Task: estimate the rev-vdW-DF2//r²SCAN+rVV10 result for the reaction HF(g) → F(surface) + 1/2 H2(g) on Ag(100) slab, initially bare, with F surface coverage of 12.0 atoms per square nanometre (periodic surface cell, 1.33 nm² in area) (remark: r2SCAN+rVV10 missed its lab check; a rebuilt layer, which a real surface needn't reach).
Answer: avg. reaction energy, zero to current coverage 0.36 eV

Task: estimate the CCSD(T)//ωB97X-D3(BJ) result for the vapor-phase conversion of Nb(CH3)3Cl2 and OH into Nb(CH2)(CH3)2Cl2 and H2O by an abstraction mechanism (remark: the same calculation in ωB97M-V missed its lab check on transition metals' reaction enthalpies; a species has a lower, rearranged form).
Answer: ΔH of reaction at 298 K -88.3 kJ mol⁻¹